polar orthorhombic (Pca21) HfO2 with Sr on 3.12% of the cation sites and compensating vacancies on 1.56% of the O sites, (001) film at +3% biaxial strain, one quasi-random Hf31SrO63 cell, uniform polarization reversal with oxygen crossing the cation planes, through Pbcm by r²SCAN+rVV10 (remark: not checked against measurements) -> energy barrier for polarization reversal 169.2 meV per formula unit, energy of the switched state relative to the initial state, with the dopant sites unchanged 0.0 meV per formula unit, Ps = ΔP/2 along the c axis 72.4 μC/cm2
gadolinium-doped ZrO2 in the polar Pca2_1 phase, Gd on 6.25% of cation sites with compensating V_O on 1.56% of O sites, (001)-oriented film at -1% epitaxial strain, biaxial, one Zr30Gd2O63 special quasirandom structure, uniform switching through the t-phase by r²SCAN (remark: not checked against measurements) -> energy barrier for polarization reversal 29.2 meV per formula unit, energy of the switched state relative to the initial state, with the dopant sites unchanged 17.6 meV per formula unit, Ps = ΔP/2 along the c axis 48.9 μC/cm2
calcium- and hafnium-codoped wurtzite AlN, with 12.5% and 12.5% of cation sites occupied, respectively, zero pressure, single Al36Ca6Hf6N48 SQS realization, lowest switching path found with all atoms free to move independently, 48 f.u. by LDA (remark: not checked against measurements) -> energy barrier for polarization reversal 59.5 meV per formula unit
calcium- and zirconium-codoped wurtzite GaN, with 4.17% and 4.17% of cation sites occupied, respectively, no applied stress, one quasirandom Ga44Ca2Zr2N48 supercell, single-domain homogeneous reversal by way of the h-BN-type structure by r²SCAN (remark: not checked against measurements) -> energy barrier for polarization reversal 417.1 meV per formula unit, energy of the switched state relative to the initial state, with the dopant sites unchanged 3.6 meV per formula unit, Ps = ΔP/2 along the c axis 128.5 μC/cm2
polar orthorhombic (Pca21) ZrO2 with Ga on 3.12% of the cation sites and Ta on 3.12% of the cation sites, stress-free, one quasi-random Zr30GaTaO64 cell, lowest unconstrained path found for polarization reversal in 32 formula units by HSE06 on r²SCAN+rVV10 geometries (remark: not checked against measurements) -> energy barrier for polarization reversal 21.1 meV per formula unit
magnesium-doped HfO2 in the polar Pca2_1 phase, Mg on 3.12% of cation sites with compensating V_O on 1.56% of O sites, (111) thin film, +2% epitaxial strain, one Hf31MgO63 SQS supercell, lowest unconstrained path found for ferroelectric switching of 32 f.u. by GGA-PBEsol (remark: not checked against measurements; the path passes a structure below both polar states) -> energy barrier for polarization reversal 22.6 meV per formula unit
zinc- and zirconium-codoped wurtzite GaN, with 12.5% and 12.5% of cation sites occupied, respectively, no applied stress, one quasirandom Ga36Zn6Zr6N48 supercell, single-domain homogeneous reversal by way of the h-BN-type structure by LDA (remark: not checked against measurements) -> energy barrier for polarization reversal 303.2 meV per formula unit, energy of the switched state relative to the initial state, with the dopant sites unchanged -4.6 meV per formula unit, Ps = ΔP/2 along the c axis 125.4 μC/cm2
barium-doped ZrO2 in the polar Pca2_1 phase, Ba on 3.12% of cation sites with compensating V_O on 1.56% of O sites, ε = +1% (biaxial), (111) film, Zr31BaO63 SQS supercell, uniform P reversal, spacer and polar layers trading places by HSE06 on r²SCAN+rVV10 geometries (remark: not checked against measurements) -> energy barrier for polarization reversal 45.7 meV per formula unit